First-principles data

rocksalt YbTe | MS2 | TO phonon wavenumber at the Brillouin zone centre: 128 cm^-1; vs experiment: zone-centre TO phonon = 98 cm⁻¹ (IR)
zircon LuVO4 | HSEsol (remark: the highest polar mode's) | TO phonon wavenumber at the Brillouin zone centre: 851 cm^-1
delafossite CuGaO2 (space group R-3m) | r2SCAN+D3 (remark: the highest polar mode's) | TO phonon wavenumber at the Brillouin zone centre: 631 cm^-1
zincblende SiC | optB88-vdW | TO phonon wavenumber at the Brillouin zone centre: 774 cm^-1; vs experiment: zone-centre TO phonon = 794 cm⁻¹ (zincblende, 298 K)
perovskite KMgF3 | vdW-DF2 (remark: the highest polar mode's) | TO phonon wavenumber at the Brillouin zone centre: 441 cm^-1
tetragonal Na3PS4 | r2SCAN+D4 (remark: the highest polar mode's) | TO phonon wavenumber at the Brillouin zone centre: 562 cm^-1
rocksalt InTe | HSE06+D3 | TO phonon wavenumber at the Brillouin zone centre: 96.5 cm^-1
xenotime YPO4 (space group I41/amd) | r2SCAN+rVV10 (remark: the highest polar mode's) | TO phonon wavenumber at the Brillouin zone centre: 1062 cm^-1
CsCl-type CsI | HSE06+D3 | TO phonon wavenumber at the Brillouin zone centre: 66.2 cm^-1; vs experiment: zone-centre TO phonon = 62.5 cm⁻¹ (infrared optical spectra)
scheelite-type CaMoO4 | r2SCAN+D3 (remark: the highest polar mode's) | TO phonon wavenumber at the Brillouin zone centre: 800 cm^-1
monoclinic GaTe (space group C2/m) | r2SCAN0 (remark: the highest polar mode's) | TO phonon wavenumber at the Brillouin zone centre: 284 cm^-1
zinc-blende AlAs (space group F-43m) | r2SCAN-L | TO phonon wavenumber at the Brillouin zone centre: 354 cm^-1; vs experiment: zone-centre TO phonon = 10.84 THz (zincblende)